DFT-r2SCAN run on HfZrO4 (hafnium zirconate) [Pc], Ga(Hf)–Al(Hf) center, defect with net charge -2 in the polar orthorhombic polymorph, (001) planes occupied alternately by hafnium and zirconium (remark: such values missed their lab check, which had only other elements) finished: initial-state Zr 3d binding-energy shift from the perfect crystal (one atom 2.8 Å from the defect's centre) = -0.32 eV, initial-state Zr 3d binding-energy shift from the perfect crystal (one atom 3.3 Å from the defect's centre) = -0.61 eV, initial-state Hf 4f binding-energy shift from the perfect crystal (one atom 4.3 Å from the defect's centre) = -0.57 eV, initial-state Zr 3d binding-energy shift from the perfect crystal (one atom 5.3 Å from the defect's centre) = -0.52 eV
binary-encounter-Bethe (BEB) theory on G0W0 levels//ωB97X-D3(BJ) run on gaseous ZnHF, name: fluorohydridozinc (remark: not checked against measurements) finished: total electron-impact ionization cross section at 200 eV = 4.36 Å², total electron-impact ionization cross section at 500 eV = 3.07 Å², total electron-impact ionization cross section at 1000 eV = 2.04 Å²